Calculated properties

When SrSc2Se4 (space group Cmcm) is calculated with HSE06, the theoretical minimum direct band gap is 1.85 eV and the theoretical band gap in the presence of spin-orbit coupling is 1.26 eV.

When Cs$_{4}$CrS$_{4}$ (space group P4$_{2}$/nmc, tetragonal) is calculated with r2SCAN+rVV10, the theoretical minimum direct band gap is 1.45 eV.

We ran r2SCAN on potassium germyl (KGeH$_{3}$) (space group P2$_{1}$/m, monoclinic) and found that its theoretical minimum direct band gap is 2.87 eV.

When mercury telluride (HgTe) (space group Pnma, orthorhombic) is calculated with HSE06, the theoretical minimum direct band gap is 0.99 eV, the theoretical band gap in the presence of spin-orbit coupling is 0.64 eV and the theoretical smallest direct gap including spin–orbit coupling (SOC) is 0.84 eV. As measured, HgTe (F-43m) has a band gap of 0.0 eV (300 K). As measured, HgTe (zincblende, F-43m) has a band gap of 0.0 eV (298 K, zero-gap, direct).

When Ba$_{3}$MgRuIrO$_{9}$ (space group P$\bar{3}$m1, trigonal) is calculated with r2SCAN, the theoretical minimum direct band gap is 0.17 eV and the theoretical band gap in the presence of spin-orbit coupling is 0.00 eV.

We ran HSE06 on Ca$_{11}$GaSb$_{9}$ (space group Iba2, orthorhombic) and found that its theoretical minimum direct band gap is 1.38 eV, its theoretical band gap in the presence of spin-orbit coupling is 1.27 eV and its theoretical smallest direct gap including spin–orbit coupling (SOC) is 1.35 eV.

When Ce2HCl3 (space group C2/m) is calculated with r2SCAN+U, the theoretical minimum direct band gap is 0.14 eV.

When MgC20N2F28 (space group P-1) is calculated with HSE06, the theoretical minimum direct band gap is 5.09 eV and the theoretical band gap in the presence of spin-orbit coupling is 5.06 eV.

We ran HSE06 on NiMnI$_{4}$ (space group R$\bar{3}$m, rhombohedral) and found that its theoretical minimum direct band gap is 2.40 eV and its theoretical band gap in the presence of spin-orbit coupling is 1.92 eV.

We ran HSE06 on C$_{7}$H$_{8}$O$_{2}$ (space group P2$_{1}$/c, monoclinic) and found that its theoretical minimum direct band gap is 6.18 eV and its theoretical band gap in the presence of spin-orbit coupling is 6.18 eV.

We ran HSE06 on URb₂Br₅F (space group Cm) and found that its theoretical minimum direct band gap is 3.27 eV.

When Li2IrAgH6 (space group P-3m1) is calculated with HSE06, the theoretical minimum direct band gap is 3.77 eV, the theoretical band gap in the presence of spin-orbit coupling is 2.85 eV and the theoretical smallest direct gap including spin–orbit coupling (SOC) is 3.79 eV.

When Hg2Cd3SeS4 (space group I-4m2) is calculated with HSE06, the theoretical minimum direct band gap is 1.04 eV, the theoretical band gap in the presence of spin-orbit coupling is 0.98 eV and the theoretical smallest direct gap including spin–orbit coupling (SOC) is 0.98 eV.

When Sr$_{3}$NF$_{3}$ (space group Pm$\bar{3}$m, cubic) is calculated with r2SCAN, the theoretical minimum direct band gap is 1.52 eV.

We ran HSE06 on CaCuP$_{4}$O$_{12}$ (space group C2/c, monoclinic) and found that its theoretical minimum direct band gap is 4.15 eV.

When C$_{13}$H$_{14}$Br$_{2}$Ti (space group C2/c, monoclinic) is calculated with HSE06, the theoretical minimum direct band gap is 2.76 eV and the theoretical band gap in the presence of spin-orbit coupling is 2.76 eV.